1. Ba5Si2Bi [I4/mcm]: r2SCAN E_above_hull 0.0 meV atom⁻¹, cohesive energy 3.43 eV/atom, theoretical density 4.97 g/cm³, heat of formation with spin-orbit effects included -0.702 eV/atom
2. monoclinic TaLaSr2O6 [P21/c, No. 14], free holes: r2SCAN with spin–orbit coupling (remark: The holes are so heavy that they may hop rather than move in bands, which the calculation assumes) (PF/τ)_max (300 K) 15 ×10¹⁰ W/(m K² s), (PF/τ)_max (600 K) 18 ×10¹⁰ W/(m K² s), (PF/τ)_max (900 K) 19 ×10¹⁰ W/(m K² s)
3. tetragonal CeBa2KF8 [I-4m2, No. 119]: r2SCAN+U shifted to the HSE06 gap n(0) 1.47, high-frequency dielectric constant 2.15, 589 nm refractive index 1.47, birefringence in the long-wavelength limit 0.004, double refraction for 589 nm light 0.004, constringence 100
4. triclinic InAsO4·H2O [P-1, No. 2], evaluated at temperature T = 300 K: r2SCAN κL,a 4.7 W m⁻¹ K⁻¹, lattice thermal conductivity κl in the b direction 5.7 W m⁻¹ K⁻¹, κL,c 5.2 W m⁻¹ K⁻¹
5. orthorhombic ordered Ga0.2Al0.8P [Imm2, No. 44], conduction electrons: r2SCAN with spin–orbit coupling maximum PF/τ at 900 K with a Seebeck coefficient of at least 100 μV/K in magnitude 48 ×10¹⁰ W/(m K² s)
6. LaIrPtGa2 [P4/nmm], 193Ir Mössbauer spectrum: r2SCAN Ir quadrupole splitting 3.62 mm/s, main component Vzz of the EFG tensor at Ir 23.5 ×10²¹ V/m², electric field gradient asymmetry η at the iridium nucleus 0.00
7. tetragonal Zn2K3F7 [I4/mmm, No. 139], Ba substitutional on K (Ba_K), 2a site, fractional coordinates 0, 0, 0, growth limit where the defect forms most readily: r2SCAN with HSE06 band edges (remark: further charges may be stable) formation energy for EF in the middle of the band gap -0.73 eV
8. Sr2V2O7 [C2/m], Si on V's site, in the growth that favours it most: r2SCAN with HSE06 band edges (remark: further charges may be stable) formation energy for EF in the middle of the band gap 1.61 eV
9. alpha-Bi2O5Se, native O interstitial (O_i): r2SCAN+rVV10 with HSE06 band edges (remark: further charges may be stable) charge-state transition level (0/2-) referenced to the VBM 1.98 eV, charge-state transition level (0/2-) under the CBM 2.08 eV
10. FeNbGeB glass (atomic ratio Fe:Nb:Ge:B = 69:7:6:18): r2SCAN (remark: a learned potential made the glass; the density missed its lab check) Young modulus 146.179 GPa, mean coordination by solid-angle shells 12.025, mean bond length by solid-angle shells 2.513 Å
11. orthorhombic Co3Fe2Ca2C4 [Fmmm, No. 69]: r2SCAN with spin–orbit coupling mL(Fe) with spins along the c direction 0.006 Bohr magnetons
12. triclinic C10H14CdN4O4 [P-1, No. 2]: r2SCAN+rVV10 and r2SCAN Frohlich coupling strength for holes 10.4
13. rhombohedral BSeF [R3m, No. 160], evaluated at temperature T = 300 K: r2SCAN+rVV10 lattice contribution to the thermal conductivity along a within one grain of size 100 nm 13 W m⁻¹ K⁻¹, b-axis lattice thermal conductivity of a single 100 nm grain 13 W m⁻¹ K⁻¹, lattice thermal conductivity κL of an individual 100 nm crystallite along the c axis 1.7 W m⁻¹ K⁻¹
14. hexagonal Zr2N2Se [P63/mmc, No. 194], free holes: HSE06 with spin–orbit coupling thermopower S with 1e+18 carriers/cm³ at 600 K 561 uV/K, thermopower S with 1e+19 carriers/cm³ at 600 K 365 uV/K, thermopower S with 1e+20 carriers/cm³ at 600 K 183 uV/K, thermopower S with 1e+21 carriers/cm³ at 600 K 71 uV/K
15. triclinic Ir2Rh3Ni2 [P-1, No. 2], Ir-193 Mossbauer data: r2SCAN Ir quadrupole splitting 0.48 mm/s, main component Vzz of the EFG tensor at Ir 3.08 ×10²¹ V/m², electric field gradient asymmetry η at the iridium nucleus 0.17
16. orthorhombic Cu3Pd3Fe2 [Immm, No. 71]: r2SCAN with spin–orbit coupling magnetocrystalline anisotropy constant 0.39 MJ/m³, MCA energy 0.13 meV per magnetic atom, anisotropy field 1.3 T, magnetic hardness parameter √(K/(μ₀M_s²)) 0.95, upper limit of the energy product 108 kJ/m³
17. monoclinic Nb13CuO33 [C2/m, No. 12]: HSE06 with spin–orbit coupling thermopower of the undoped material at 900 K assuming DOS-proportional scattering -915 uV/K
18. BaIrZn2In [P4/mmm], 193Ir Mössbauer spectrum: r2SCAN Ir quadrupole splitting 0.78 mm/s, main component Vzz of the EFG tensor at Ir 5.07 ×10²¹ V/m², electric field gradient asymmetry η at the iridium nucleus 0.00
19. monoclinic C4H10CuIN2 [C2/m, No. 12], free holes: HSE06 with spin–orbit coupling thermopower S with 1e+18 carriers/cm³ at 600 K 717 uV/K, thermopower S with 1e+19 carriers/cm³ at 600 K 518 uV/K, thermopower S with 1e+20 carriers/cm³ at 600 K 320 uV/K, thermopower S with 1e+21 carriers/cm³ at 600 K 118 uV/K
20. tetragonal Pd2CeGe2 [I4/mmm, No. 139]: r2SCAN (remark: without LO-TO splitting) top zone-centre optical mode 235 cm⁻¹
21. low-pressure magnesium boronitride: r2SCAN with spin–orbit coupling a-axis electrical conductivity per relaxation time σ/τ of the undoped material at 900 K 0.00017 ×10¹⁸ per Ω m s, undoped conductivity σ along lattice vector c divided by scattering time τ at 900 K 8.4e-05 ×10¹⁸ per Ω m s
22. MgIr2B2 [Fddd], 193Ir Mössbauer spectrum: r2SCAN Ir quadrupole splitting 6.48 mm/s, main component Vzz of the EFG tensor at Ir 41.4 ×10²¹ V/m², electric field gradient asymmetry η at the iridium nucleus 0.31
23. HfGe2 on InGaAs2(001): r2SCAN specific interface energy γi -0.23 J/m2
24. tetragonal AuNiNb2 [P4/mmm, No. 123], Au-197 Mossbauer data: r2SCAN Au quadrupole splitting -1.55 mm/s, main component Vzz of the EFG tensor at Au -14.6 ×10²¹ V/m², electric field gradient asymmetry η at the gold nucleus 0.00